First-principles data

MACE-MPA-0 (machine-learned potential) gives Y2AuO2 (#139) (remark: without LO-TO splitting) a highest zone-center phonon frequency of 473 cm⁻¹.
r2SCAN+rVV10 predicts that Sr4SnTe5 (R-3m) has a mean electron effective mass of 0.29 electron masses.
GGA-PBEsol predicts that Ga2Al4P3Sb3 (#156) has a formation energy of -0.21 eV per atom.
SevenNet-0 (machine-learned potential) predicts that Sr3ZnO4 (#121) (remark: doubtful: the cell is unstable against strain in DFT) has an elastic constant C11 of 161.6 GPa, an elastic constant C12 of 59.03 GPa, an elastic constant C13 of 48.34 GPa, an elastic constant C33 of 34.61 GPa and an elastic constant C44 of 15.26 GPa.
HSE gives NiAs-type NbS ((10-10) biaxial strain, ε∥ = +3%, ε⊥ = 0) a density of states within about 0.2 eV of the Fermi level of 0.585 states/eV per atom, a mean Fermi velocity of 6.401 10⁵ m/s, an energy relative to the unstrained cell of 38.03 meV/atom and a mean in-plane stress, positive in tension of 12.50 GPa.
DFT-LDA gives Bi2SSe2 (#166) a calculated band gap of 0.00 eV.
AM05 predicts that Zr2TiAuN (P4/mmm) has a density of states within about 0.2 eV of the Fermi level of 0.754 states/eV per atom, a spin polarisation near the Fermi level of 6.93 % and a largest spin moment on one atom of 0.359 μB.
HSE predicts that SrFeRhP2 (I-4m2) has a bulk modulus of 100 GPa.
r²SCAN predicts that SrY3Zn2 (#123) (using the SrCa3Zn2 cell parameters) has a resistivity at 300 K of 98.1 μΩ cm.
HSE gives ordered Cd0.2Zn0.8Se (#119) a lowest optical phonon at the zone centre (negative if imaginary) of 43.59 cm⁻¹.
PET-OMat-S+D3(BJ) (machine-learned potential) predicts that stannite Cu2ZnSiTe4 (I-42m) (-1.2% biaxial strain in the (100) plane) has a volume of 25.8 Å³ per atom.
HSE gives Li3NbO4 (#121) a formation energy of -2.48 eV per atom.
r2SCAN+SOC gives Ca2PtZn (Amm2) a volume of 24.3 Å³ per atom.
r²SCAN predicts that MnGa12 (Im-3) has a net magnetic moment of 0.22 μB per atom.
HSE predicts that Ga2AlP2As (#164) (P = 6 GPa) (remark: without LO-TO splitting) has a highest zone-center phonon frequency of 322 cm⁻¹.
optB86b-vdW predicts that In4AlP4Bi (#44) has a formation energy of -0.17 eV per atom.
PET-OMat-S (machine-learned potential) gives TaV2SiC4 (#156) ((10-10) biaxial strain, ε∥ = +2%, ε⊥ = 0) (remark: without LO-TO splitting) a highest zone-center phonon frequency of 686 cm⁻¹.
PET-OMat-S (machine-learned potential) predicts that CaLaMg4 (#44) (using the CaLaIn4 cell parameters) has a lowest optical phonon at the zone centre (negative if imaginary) of 49.70 cm⁻¹.
GGA-PBEsol predicts that Sc5InGaN7 (R3m) has a volume of 11.1 Å³ per atom.
SevenNet-0 (machine-learned potential) gives CdGa2O4 (#111) ((001) biaxial strain, ε∥ = +2.4%, ε⊥ = 0) an energy relative to the unstrained cell of 9.363 meV/atom and a mean in-plane stress, positive in tension of 4.128 GPa.
WC gives ordered Hg0.25Zn0.75Te (#8) a calculated band gap of 0.93 eV.
GGA-PBEsol gives CuAuAgIn (#131) a formation energy of -0.06 eV per atom.
SevenNet-0 (machine-learned potential) predicts that Na3TiCo2O6 (#12) has an elastic Debye temperature of 377.6 K.
HSE gives BaAl2Ge2 (I4/mmm) a density of states within about 0.2 eV of the Fermi level of 0.147 states/eV per atom.